- (11-20) Ti2Ge surface (P63/mmc), 13.4 Å thick film: HISS+SOC work function Φ 4.36 eV
- TaW3S3Se5 (Pm), point defect V(S)[0] (site 1 of 3), 24-atom cell, chemical potentials of the pure elements: r2SCAN+rVV10 defect formation enthalpy ΔHf 3.44 eV
- CdZn4SeTe4 (Cm), point defect V(Zn)[0] (site 1 of 4), 30-atom cell, chemical potentials of the pure elements: SevenNet-l3i5 (machine-learned potential) defect formation enthalpy ΔHf 1.91 eV
- BaMg2Ag2Ga2 (R-3m): r2SCAN theoretical band gap 0.00 eV
- Sr2IrPt3Al4 (C222): r2SCAN density of states within about 0.4 eV of the Fermi energy 0.428 states/eV per atom
- Zn2SiO4-II, point defect C(Zn), site fraction 1/8: r2SCAN ΔE_sub 7.09 eV
- Cr2AlC MAX phase (P63/mmc), point defect Re(Al), site fraction 1/8: HSE06 density of states within about 0.4 eV of the Fermi energy 0.289 states/eV per atom, spin polarisation of the electronic states near the Fermi level -0.13 %, net μ_spin per cell 25.53 μ_B, maximum atom-resolved spin moment 2.405 μ_B
- 4H-ZnS (P63mc), Hf substituting for Zn (site 2 of 2), 1 in 16: PBEsol ΔE_sub 1.78 eV
- FePt3 (I4/mmm), (100) surface, 3.9 Å film: PBEsol+SOC work function Φ 5.32 eV
- Ga2Al2PSb2As (Pmm2): r2SCAN theoretical band gap 0.48 eV
- antifluorite Mg2Ge (Fm-3m), point defect Rh(Mg), x_Rh = 3.12%: r2SCAN (remark: doubtful: the moment doesn't fit the electron count, so bands are partly filled on this k-mesh) net μ_spin per cell 1.889 μ_B, maximum atom-resolved spin moment 0.869 μ_B
- (110) SrSiAs2 surface (I-42d), 5.0 Å thick film: N12-SX electron affinity (EA) 2.78 eV
- ordered Mg0.5Hg0.5Se (P1), point defect V(Hg)[0] (site 1 of 2), supercell size: 32 atoms: GW (G₀W₀@r2SCAN) theoretical largest energy gap near the Fermi level 1.740 eV, theoretical energy of the lowest unoccupied state relative to the highest occupied state 1.740 eV
- YCu4Ga6 (P-6m2): PBEsol heat of formation -0.26 eV per atom
- (110) Fe4Pt5 surface (I4/mmm), 22.7 Å thick film: r2SCAN+rVV10 (remark: doubtful: it includes the strain energy of another functional's geometry) surface energy 2.67 J/m2
- (010) MnFe4PtNi2 surface (Cm), 6.8 Å thick film: HSE06 theoretical band gap 0.00 eV